Calculated properties

Crystal, Space group, System, observed, Functional, Remark, Result
β-Ge3N4, P63/m, "neutral Ge vacancy, 28-atom cell", -, DFT-PBE, -, calculated widest gap in the density of states around EF 1.277 eV; calculated ε(lowest unoccupied) − ε(highest occupied) 0.000 eV
Sn3GeO8, "C2/m, no. 12", "Sb substitutional on Sn (Sb_Sn) (site 1 of 2), 1 in 12", -, DFT-PBEsol, -, calculated widest gap in the density of states around EF 0.669 eV; calculated ε(lowest unoccupied) − ε(highest occupied) 0.000 eV
Sc3InGa2N6, "P3m1, no. 156", "O substitutional on N (O_N) (site 5 of 6), 1 in 24", -, DFT-PBEsol, -, calculated widest gap in the density of states around EF 1.022 eV; calculated ε(lowest unoccupied) − ε(highest occupied) 0.000 eV
MgGeSSe, "R3m, no. 160", "neutral vacant S site (Va_S), 28-atom cell", -, HSE06@PBE, -, calculated widest gap in the density of states around EF 1.482 eV; calculated ε(lowest unoccupied) − ε(highest occupied) 1.482 eV
TaAsO5, Pnma, "neutral O vacancy (site 4 of 4), 28-atom cell", -, revTPSS, -, calculated widest gap in the density of states around EF 3.008 eV; calculated ε(lowest unoccupied) − ε(highest occupied) 3.008 eV
Al8P3As5, "Cm, no. 8", "neutral As-on-P antisite defect (As_P) (site 2 of 3), 32-atom cell", -, HSEsol, -, calculated widest gap in the density of states around EF 2.005 eV; calculated ε(lowest unoccupied) − ε(highest occupied) 2.005 eV
CrO3, Ama2, "V substituting for Cr, 25% V", undoped CrO3 (Ama2): band gap 2.0 eV, SCAN, doubtful, calculated widest gap in the density of states around EF 0.827 eV
In2AlN3, Cmc21, "neutral Al vacancy, 24-atom cell", -, DFT-HSE06, -, calculated widest gap in the density of states around EF 0.923 eV; calculated ε(lowest unoccupied) − ε(highest occupied) 0.923 eV; total spin moment ms of the cell 3 μ_B; maximum spin magnetic moment on a single atom 0.569 μ_B
Ni2GeO4, Fd-3m, -, -, WC, -, calculated widest gap in the density of states around EF 0.695 eV; calculated ε(lowest unoccupied) − ε(highest occupied) 0.695 eV
rock-salt MgS, -, "neutral vacant S site (Va_S), 32-atom cell", -, HSE06@PBE, -, calculated widest gap in the density of states around EF 1.941 eV; calculated ε(lowest unoccupied) − ε(highest occupied) 1.941 eV
In2Ga2AlP5, "Cm, no. 8", "neutral vacant P site (Va_P) (site 4 of 5), 30-atom cell", -, DFT-PBEsol, "doubtful: the moment doesn't fit the electron count, so bands are partly filled on this k-mesh", calculated widest gap in the density of states around EF 0.244 eV; calculated ε(lowest unoccupied) − ε(highest occupied) 0.000 eV
zinc-blende AlP, F-43m, "neutral Al-on-P antisite, 32-atom cell", "undoped AlP (zincblende, F-43m): band gap 2.45 eV (298 K, indirect)", DFT-r2SCAN, doubtful, calculated widest gap in the density of states around EF 0.453 eV